## HfSiO4 (space group I41/amd), P on Si's site, net spin 0 μB at charge -1 and 1 μB at charge -2
DD-r²SCAN results
remark: it has rearranged away from the named sites; one charge is never the lowest (negative U); such values missed their lab check
Franck–Condon shift dFC in charge state -1, from the geometry of charge state -2: 2.62 eV
electron–phonon coupling strength (Huang–Rhys factor) in charge state -1, from the geometry of charge state -2: 59
energy of the effective phonon mode at charge -1, 1D configuration coordinate for the -1/-2 transition: 41 meV
energy of the effective phonon mode at charge -2, 1D configuration coordinate for the -1/-2 transition: 41 meV
0 K emission peak width (FWHM) for capture of a VBM hole by the -2 charge state: 0.68 eV

## gaseous PbH4⁺, doublet, in loosely held pieces, cation of: lead tetrahydride
ωB97X-D3(BJ) results
q_Hirshfeld(Pb): 0.82 e
Hirshfeld q_min(H): 0.02 e
maximum Hirshfeld partial charge among the H atoms: 0.07 e
Hirshfeld atomic spin population of lead: 0.64
lowest Hirshfeld atomic spin density among the H atoms: 0.00
maximum Hirshfeld net spin (α − β) at any one hydrogen centre: 0.18

## (101) surface of α-cristobalite SiO2 with a single-silanol density of 4.9 nm⁻², surface O atom (bonded to H and Si, and to Zr of the adsorbate; level with the adsorbate-free surface's top heavy atom) beside the adsorbed product of the step O-Zr(C5H5)(NMe2)2* + H → O-Zr(C5H5)(NMe2)* + HNMe2 (earlier: ZrCp(NMe2)3 binds at O-H and loses NMe2 as HNMe2), surface coverage 0.61 nm⁻²
PBEsol ΔSCF on r²SCAN+rVV10 geometries results
remark: its lab check passed, but had no case like this; the product may have lower forms; less sure, as electrons probably drifted into a level that the hole pulls down
oxygen 1s ionisation energy referred to the adsorbate-free surface's vacuum level after calibration against a single measured line: 539.08 eV
oxygen 1s core-electron binding energy shift (ΔCEBE) from the same level in the substrate: 1.14 eV

## free-standing (100) film of 7 cation layers cut from body-centred tetragonal (P42/mnm) GaN, Miller indices referred to a 5.5 × 5.5 × 3.2 Å cell, clean surface
r²SCAN on r²SCAN+rVV10 geometries results
remark: not checked against measurements
surface energy σ (mean of both faces): 1.30 J/m²
excess energy over wurtzite bulk (P63mc): 314.3 meV per cation
energy of the crystal that it was cut from relative to the bulk wurtzite (P63mc) phase: 112.8 meV per cation
absolute electrostatic potential energy difference between the vacuum regions on either side of the slab: 0.00 eV

## β-Si3N4, Ge_N, charge +2, spin 1/2, on the N site with 3 Si at a mean 1.73 Å, about C1 symmetry, nucleus: Ge with 1 N at 2.07 Å and 3 Si at 2.23 to 2.35 Å, part of the defect and with the most spin
HSE06 results
remark: this charge is never the stable one; the isotropic part lacks core polarization
a_iso(⁷³Ge): 28.3 MHz
⁷³Ge axial hyperfine parameter b (defined by A∥ = a + 2b): -27.1 MHz

## O-site F dopant in low-density a-InGaZnO4 (5.53 g/cc), on a fourfold-coordinated O site with In neighbors at 2.13, 2.16, 2.22 and 2.34 Å in the defect-free host
HSE06 (relaxed in HSE06) results
remark: a learned potential made the glass; not checked against measurements; one site in one model
energy of reaction of ½F2 with the oxygen vacancy of charge 0 to give a filled site of charge +1 (Fermi level at the bottom of the conduction band, negative if energetically favourable): -3.99 eV
energy of reaction of ½F2 with the oxygen vacancy of charge +2 to give a filled site of charge +1 (Fermi level at the bottom of the conduction band, negative if energetically favourable): -5.29 eV

## bare Ru(0001), triethylaluminium adsorbed on a full inhibitor layer of (dimethylamino)trimethylsilane (bound by SiMe3(NMe2) → SiC5H14N* + ½ H2; 1.9 per nm²), 1.57 nm² cell
optB88-vdW//r²SCAN+rVV10 results
remark: not checked against measurements; the inhibitors move aside, over an unknown barrier
molecular ΔE_ads (negative for binding): -0.98 eV

## gaseous MoCp(CO)(NO), name: carbonyl(cyclopentadienyl)(nitrosyl)molybdenum
ωB97M-V//ωB97X-D3(BJ) results
Mo 4d AO contribution to the excess-electron MO (optimized anion): 59 %
C 2p AO contribution to the excess-electron MO (optimized anion): 23 %
O 2p AO contribution to the excess-electron MO (optimized anion): 15 %
RMS orbital radius of the additional electron in the relaxed negative ion: 1.7 Å

## bare TiN(100), bis(ethylcyclopentadienyl)ruthenium adsorbed on a full inhibitor layer of pivalic acid (bound by tBuCOOH → C5H9O2* + ½ H2; 3.9 per nm²), 1.78 nm² cell, gas at 10 Pa
transition-state theory on r²SCAN+rVV10 results
remark: not checked against measurements; its electronic state is in doubt; the reference layer relaxed to a lower form; with estimated vibrations
lg θeq for molecular adsorption at 250 °C, with no reactions considered: -10.0

## an isolated pair of neutral Rh and Pd atoms, lowest electronic state found, relative to the separate atoms
scalar-relativistic PBE0 results
remark: not checked against measurements
interatomic potential energy U(r) at r = 0.8 Å: 558.9 eV
interatomic potential energy U(r) at r = 0.9 Å: 329.8 eV
interatomic potential energy U(r) at r = 1 Å: 200.8 eV
interatomic potential energy U(r) at r = 1.1 Å: 125.5 eV
interatomic potential energy U(r) at r = 1.2 Å: 79.66 eV
interatomic potential energy U(r) at r = 1.3 Å: 49.85 eV

## amorphous HfO2 surface with an OH density of 6.7 nm⁻², reaction O-H* + Hf(NEtMe)4 → O-Hf(NEtMe)3* + HNEtMe (Hf(NEtMe)4 = tetrakis(ethylmethylamido)hafnium) at a full inhibitor layer of bis(dimethylamino)dimethylsilane (bound by SiMe2(NMe2)2 + H* → SiC4H12N* + C2H7N; 1.7 per nm²), less one molecule per cell,, 1.19 nm² supercell, gas pressure 10 Pa
transition-state theory on ωB97M-V//r²SCAN+rVV10 results
remark: not checked against measurements; crowded by its periodic images; one patch of a glass that a learned potential made; other bonds change too; with estimated vibrations
log10 of the site-normalized net reaction rate in s⁻¹ at 150 °C, with competing channels neglected: 4.1
log10 of the site-normalized net reaction rate in s⁻¹ at 250 °C, with competing channels neglected: 4.1
log10 of the site-normalized net reaction rate in s⁻¹ at 350 °C, with competing channels neglected: 4.0

## C2H6/Mo(111)
rev-vdW-DF2 results
remark: this method missed its lab check
chemisorption or physisorption energy (negative if bound): -0.30 eV
formation energy with CH4(g) and H2(g) as reference states: 0.41 eV

## a-InGaZnO (In:Ga:Zn = 5:1:6), In atom (neighbours O at 2.05, 2.11, 2.13 and 2.19 Å; nearest metal Zn at 2.73 Å; 2.05 Å from the defect) at an O vacancy (charge +1; the missing O was bonded to 2 In and 2 Zn; nearest metals Zn at 2.0 Å, In at 2.0 Å, In at 2.1 Å, Zn at 2.2 Å and Zn at 3.1 Å)
LAK on r²SCAN geometries results
remark: a learned potential made the glass; it may ionize in a larger cell; this form is never the stable one in HSE06
local s spin magnetization inside the PAW sphere: 0.044 electrons
p spin population ρp inside the atom's PAW sphere: 0.044 electrons
d-orbital spin population in the atom's PAW sphere: 0.010 electrons

## second transition state in the aqueous cleavage of the Si-O bond of Si(NH2)2(OH)-OSiH3 (a cluster model of silicon oxynitride) by H3PO4, 3 further explicit waters, etchant at 1 mol/L, associative path; at this point: 2 H transfers
B3LYP-D4/C-PCM results
silicon–oxygen separation along the bond to the leaving group: 1.662 Å
magnitude of the imaginary vibrational frequency: 571 cm^-1

## rutile-structured TiO2 with 2 yttrium substituted for titanium and 1 missing oxygen atom per 8 formula units, pseudomorphic (110) film on MoO2, lowest-energy arrangement identified, space group P1, parent rutile axes, a ≤ b
r²SCAN+rVV10 results
remark: not checked against measurements; the rutile cell is partly reconstructed; an anion lies between two sites, so this means little; functionals give different space groups; for one orientation of the dopants; undoped rutile TiO2 comes out much too soft; includes local shifts around the defects
average a-axis polar displacement of titanium atoms: 0.006 Å
average polar shift of Ti in the b direction: 0.180 Å
c component of the average Ti polar displacement: 0.005 Å
formal-charge ionic polarization: 29.5 μC/cm²

## N_O defect in a-In-Ga-Zn-O with a cation ratio of In:Ga:Zn = 2:1:2, O site, original bond lengths 2.01 Å (Zn) and 2.08, 2.19, 2.24 Å (In)
HISS results
remark: a learned potential made the glass; not checked against measurements, and a related check on crystals missed; a single hole may be bound too weakly; one site in one model
correlation energy U: -0.79 eV

## the gas-phase dissociative electron attachment e⁻ + BMe2 → BMe + CH3⁻
PBE0-D3(BJ)//ωB97X-D3(BJ) results
remark: not checked against measurements
Eth (thermochemical, 0 K): 3.52 eV

## amorphous form of HfF4, reaction Hf(NH3)* + 4 F* → Hf vacancy + HfF4(NH3)(g) at a top Hf atom (originally bonded to 6 F), surface unit cell of 1.39 nm²
r²SCAN+rVV10 results
remark: not checked against measurements; one site of one small amorphous model
E_des of the etch product: 3.62 eV

## pair of neutral Zr and Xe atoms in vacuum, most stable electronic state found, E = 0 for the dissociated atoms
scalar-relativistic LDA results
remark: not checked against measurements
interatomic potential energy U(r) at r = 2.4 Å: 0.828 eV
interatomic potential energy U(r) at r = 2.6 Å: 0.082 eV
interatomic potential energy U(r) at r = 2.8 Å: -0.208 eV
interatomic potential energy U(r) at r = 3 Å: -0.273 eV
interatomic potential energy U(r) at r = 3.25 Å: -0.238 eV

## H2O on the 0.5 ML threefold-O (2×1) precovered W(110) surface, non-dissociative adsorption, θ = 0.88 nm⁻²
RPBE results
remark: not checked against measurements
E_slab+ads − E_slab − E_ads,free: -0.18 eV

## reaction MoH2Cp2* → MoH2(cyclo[CCHCHCHCH])(Cp)* + H* on Si-terminated tetragonal MoSi2(112)
rev-vdW-DF2 results
remark: this method puts whole depositions too far uphill
energy of reaction with all species adsorbed separately: -1.12 eV

## gaseous MoCl3I⁺, cation of: trichloroiodomolybdenum
ωB97M-V//ωB97X-D3(BJ) results
spin multiplicity of the ground state: 2

## amorphous indium gallium zinc oxide (In:Ga:Zn = 1:1:4 in atomic ratio) with interstitial hydrogen, averaged across sites, EF at the CBM, relative to half the H2 energy
HSE06 results
remark: a learned potential made the glass; not checked against measurements
E_f (q = +1): -0.64 eV
formation energy E_f of the -1 charge state (-1 state restricted to the hydride): 0.97 eV

## alpha-Al2O3 (space group R-3c), vanadium replacing Al, -1 charge state with 3 unpaired e⁻
HSE06 results
radial distance R of the 3 nearest O atoms from V: 2.02 Å
stretching force constant between vanadium and each of its 3 nearest oxygen atoms: 9.7 eV/Å²
V–O distance (4th to 6th nearest O atoms): 2.08 Å
V–O stretching force constant for the 4th to 6th nearest O atoms: 6.4 eV/Å²